Ti₂Ga in Cmcm, no. 63, Mo incorporated on the Ti sublattice (next to 4 Ga and 8 Ti), sublattice concentration 1/24 by r²SCAN -> substitution energy -0.11 eV
Y₂Au₃AgGa₄ in P4̄m2, no. 115, neutral antisite Au on the Y sublattice, 30 atoms/cell by r²SCAN -> mean outward shift of the defect site's first shell of neighbours 0.017 Å, largest shift of a host atom 0.187 Å
CsCaSbBr₆ in P312, no. 149 by MACE-MPA-0 (machine-learned potential) -> shear modulus (Hill average) 3.97 GPa, Young's modulus (Hill average) 10.46 GPa, elastic constant C11 18.71 GPa, elastic constant C12 9.04 GPa, elastic constant C13 6.15 GPa, elastic constant C33 10.89 GPa
(100)-oriented La₅SnTe₄ surface in I4/m, no. 87, 10.2 Å thick film by HSE06 -> calculated band gap 0.00 eV
In₂Ga₆AsSe₇ in P1, no. 1, distant pair by rSCAN -> calculated widest gap near the Fermi level 0.413 eV, calculated gap between filled and empty levels 0.000 eV
ScTa₂Ru in Immm, no. 71 by HSE06 (remark: doubtful: it includes the strain energy of another functional's geometry) -> formation energy -0.35 eV/atom
ZrTaCSn in P3̄m1, no. 164, B incorporated on the C sublattice (next to 6 Zr), sublattice concentration 1/8 by r²SCAN (remark: doubtful) -> substitution energy 0.85 eV
Ba₃FeRuZnO₉ in P3m1, no. 156 by SevenNet-0 (machine-learned potential) (remark: not the ground state) -> highest zone-centre vibration of the computed cell 621.6 cm⁻¹, energy of mixing from Ba3Ru2ZnO9 and Ba3Fe2ZnO9 in the P-3m1 structure -45.02 meV/atom
Rb₂Na₂Pb₄Sb₃As in Cm, no. 8 by r²SCAN -> longitudinal speed of sound in a polycrystal 2.541 km/s, transverse speed of sound in a polycrystal 1.426 km/s, elastic Debye temperature 143.6 K
Sc₃ZnAl₂ in P4/mmm, no. 123 by PBEsol -> calculated band gap 0.00 eV
TiS in P-6m2, Br substituting for S, 1 in 18 by r2SCAN+rVV10 -> density of states within about 0.4 eV of the Fermi level 0.308 states/eV per atom
Ni₃Ag₃Sn₂ in R3̄m, no. 166 by MACE-MPA-0 (machine-learned potential) -> elastic constant C44 13.60 GPa, Poisson's ratio (Hill average) 0.410, longitudinal speed of sound in a polycrystal 3.161 km/s, transverse speed of sound in a polycrystal 1.236 km/s, elastic Debye temperature 163.5 K
(100)-oriented K₃F₂Br surface in Immm, no. 71, 6.4 Å thick film by HSEsol -> calculated band gap 4.26 eV
Zr4CuGa in I422, neutral Ga-on-Zr antisite, 24-atom cell, from the pure elements by MACE-MPA-0 (machine-learned potential) (remark: doubtful: it relaxed to a cell whose proportions differ from the given one's by over 8%) -> formation energy 0.13 eV
(010)-oriented LiVF₄ surface in Cmmm, no. 65, 10.0 Å thick film by WC -> density of states within about 0.2 eV of the Fermi level 0.668 states/eV per atom, spin polarisation near the Fermi level 100 %, largest spin moment on one atom 1.905 μB
SrPtZn in P6₃/mmc, no. 194 by PET-OMat-S (machine-learned potential) -> volume 24.3 Å³/atom
Zr₃IrRhAuZn₃ in P3, no. 143, Al incorporated on the Zn sublattice, sublattice concentration 1/9 by HSE06 -> substitution energy -0.68 eV
CsCl-type NpTe by r²SCAN -> magnetic moment 2.48 μB/atom
Ti₃Si₅Ge in C2, no. 5 by PBEsol -> formation energy -0.62 eV/atom
Ag₁₂In₃Sn in Fmmm, no. 69, neutral antisite Ag on the In sublattice (site 1 of 2), 32 atoms/cell by HSE06 -> density of states within about 0.4 eV of the Fermi level 0.268 states/eV per atom
WIrRh₂ in Amm2, no. 38, neutral antisite Rh on the W sublattice (site 1 of 2), 32 atoms/cell by r2SCAN+SOC -> density of states within about 0.4 eV of the Fermi level 0.794 states/eV per atom
Ti2Te3 in C2/m, (001) surface, 17.3 Å film by PBEsol -> work function 4.25 eV
UFeGa in P6̄2m, no. 189 by PBEsol+SOC -> density of states within about 0.4 eV of the Fermi level 1.747 states/eV per atom, largest spin moment on one atom 0.416 μB, largest orbital moment on one atom, in size 0.373 μB
Hg2Zn3S2Te3 in Imm2, (100) surface, 8.4 Å film by HSE06 -> calculated smallest direct gap 1.481 eV